Computed values

Within PBEsol on HSE06 geometries, Pt<sub>Zr</sub> in baddeleyite (zirconia) (charge -3, spin 1/2, about C1 symmetry, nucleus: O with 3 Zr at 2.10 to 2.19 Å and 1 Pt at 2.33 Å, 2.33 Å from the atom with the most spin) (remark: this charge is never the stable one) is found to have an isotropic hyperfine parameter a for ¹⁷O of -72.9 MHz, a ¹⁷O anisotropic hfi parameter (A∥ − a)/2 of -23.3 MHz, a nuclear quadrupole coupling constant of ¹⁷O of -2.10 MHz and a ∫(ρ↑ − ρ↓) dV over the atom's Voronoi cell of 0.154 electrons.
Substitutional vanadium on the hafnium site in monoclinic hafnium oxide in P2<sub>1</sub>/c (charge -2, spin 3/2, about C1 symmetry, nucleus: O with 3 Hf at 2.09 to 2.19 Å and 1 V at 2.20 Å, 2.2 Å from the atom with the most spin) was studied in HSE06, where its isotropic hyperfine parameter a for ¹⁷O equals 1.65 MHz, its ¹⁷O anisotropic hfi parameter (A∥ − a)/2 equals 0.30 MHz, its nuclear quadrupole coupling constant of ¹⁷O equals -0.71 MHz, its η<sub>Q</sub> equals 0.44, its ∫(ρ↑ − ρ↓) dV over the atom's Voronoi cell equals 0.031 electrons and its net s-electron spin within the atom's projector augmented-wave sphere equals -0.001 electrons.
Rh<sub>Al</sub> in alpha-alumina (charge -3, spin 1/2, about C1 symmetry, nucleus: O with 3 Al at 1.78 to 1.88 Å, 2.56 Å from the atom with the most spin) was studied in DD-PBE0 on HSE06 geometries (remark: this charge is never the stable one), where its isotropic hyperfine parameter a for ¹⁷O equals -16.8 MHz, its ¹⁷O anisotropic hfi parameter (A∥ − a)/2 equals -3.17 MHz, its nuclear quadrupole coupling constant of ¹⁷O equals 2.99 MHz and its ∫(ρ↑ − ρ↓) dV over the atom's Voronoi cell equals 0.022 electrons.
Within DD-PBE0 on HSE06 geometries, Li<sub>Ga</sub>–Al<sub>Ga</sub> in beta-gallium oxide in C2/m (charge 0, spin 1, on the Ga site with 4 O at a mean 1.84 Å and the Ga site with 6 O at a mean 2.00 Å, about C1 symmetry, nucleus: O with 2 Ga at 1.89 to 2.01 Å and 1 Li at 1.96 Å, with the most spin) is found to have an isotropic hyperfine parameter a for ¹⁷O of -30.3 MHz, a ¹⁷O anisotropic hfi parameter (A∥ − a)/2 of -63.7 MHz, a nuclear quadrupole coupling constant of ¹⁷O of -12.6 MHz and a ∫(ρ↑ − ρ↓) dV over the atom's Voronoi cell of 0.834 electrons.
H<sub>i</sub>–Ag<sub>Zn</sub> in zinc oxide (charge +1, spin 1/2, about Cs symmetry, nucleus: O with 3 Zn at 2.01 Å and 1 Ag at 2.17 Å, 2.17 Å from the atom with the most spin) was studied in HSE06 (remark: sensitive to the k-mesh), where its isotropic hyperfine parameter a for ¹⁷O equals -55.7 MHz, its ¹⁷O anisotropic hfi parameter (A∥ − a)/2 equals -39.5 MHz, its nuclear quadrupole coupling constant of ¹⁷O equals -4.77 MHz, its η<sub>Q</sub> equals 0.01, its ∫(ρ↑ − ρ↓) dV over the atom's Voronoi cell equals 0.239 electrons and its net s-electron spin within the atom's projector augmented-wave sphere equals 0.008 electrons.
Co<sub>Hf</sub> in HZO in Pc (polar orthorhombic phase, Hf and Zr in alternate (001) planes, charge -1, spin 2, about C1 symmetry, nucleus: O with 1 Co at 1.86 Å, 1 Hf at 2.19 Å and 1 Zr at 2.23 Å, 1.86 Å from the atom with the most spin) was studied in HSE06, where its isotropic hyperfine parameter a for ¹⁷O equals -17.9 MHz, its ¹⁷O anisotropic hfi parameter (A∥ − a)/2 equals 3.04 MHz, its nuclear quadrupole coupling constant of ¹⁷O equals -2.58 MHz, its η<sub>Q</sub> equals 0.81, its ∫(ρ↑ − ρ↓) dV over the atom's Voronoi cell equals 0.273 electrons and its net s-electron spin within the atom's projector augmented-wave sphere equals 0.010 electrons.
Mn<sub>Ge</sub> in argutite (germanium dioxide) (charge 0, spin 3/2, about D2h symmetry, nucleus: O with 3 Ge at 1.87 to 1.91 Å, 3.45 Å from the atom with the most spin, mean of 4 alike) was studied in HSE06, where its isotropic hyperfine parameter a for ¹⁷O equals -1.33 MHz, its ¹⁷O anisotropic hfi parameter (A∥ − a)/2 equals -0.34 MHz, its nuclear quadrupole coupling constant of ¹⁷O equals 8.00 MHz, its η<sub>Q</sub> equals 0.07, its ∫(ρ↑ − ρ↓) dV over the atom's Voronoi cell equals 0.004 electrons and its p-projected spin magnetization within the atom's PAW sphere equals 0.003 electrons.
Bi<sub>Si</sub> in disilicon dinitride oxide in Cmc2<sub>1</sub> (charge -2, spin 1/2, about C1 symmetry, nucleus: O with 2 Si at 1.64 Å, 2.82 Å from the atom with the most spin) was studied in PBEsol on HSE06 geometries (remark: this charge is never the stable one), where its isotropic hyperfine parameter a for ¹⁷O equals -5.17 MHz, its ¹⁷O anisotropic hfi parameter (A∥ − a)/2 equals -1.35 MHz, its nuclear quadrupole coupling constant of ¹⁷O equals -5.32 MHz and its ∫(ρ↑ − ρ↓) dV over the atom's Voronoi cell equals 0.028 electrons.
Within r2SCAN on HSE06 geometries, Ti<sub>Mg</sub>–N<sub>O</sub> in magnesium oxide (charge -1, spin 1, about C2 symmetry, nucleus: O with 5 Mg at 2.05 to 2.11 Å and 1 Ti at 2.20 Å, 2.2 Å from the atom with the most spin) (remark: in a test radical the isotropic part was over 25% off the all-electron value) is found to have an isotropic hyperfine parameter a for ¹⁷O of -1.78 MHz and a ¹⁷O anisotropic hfi parameter (A∥ − a)/2 of -1.62 MHz.
Li<sub>i</sub>–Al<sub>Si</sub> in alpha-quartz silica (charge +1, spin 1/2, about C1 symmetry, nucleus: O with 1 Si at 1.69 Å and 1 Al at 1.82 Å, with the most spin) was studied in r2SCAN on HSE06 geometries (remark: HSE06, which gave the structure, may spread the hole too far; in a test radical the isotropic part was over 25% off the all-electron value), where its isotropic hyperfine parameter a for ¹⁷O equals -70.5 MHz and its ¹⁷O anisotropic hfi parameter (A∥ − a)/2 equals -92.5 MHz.
Within PBEsol on HSE06 geometries, Re on Ti's site in rutile TiO2 in P42/mnm (charge 0, spin 3/2, about D2h symmetry, nucleus: O with 2 Ti at 1.95 Å and 1 Re at 2.00 Å, 2.0 Å from the atom with the most spin, mean of 2 alike) is found to have an isotropic hyperfine parameter a for ¹⁷O of 2.21 MHz, a ¹⁷O anisotropic hfi parameter (A∥ − a)/2 of 1.16 MHz, a nuclear quadrupole coupling constant of ¹⁷O of -2.46 MHz and a ∫(ρ↑ − ρ↓) dV over the atom's Voronoi cell of 0.074 electrons.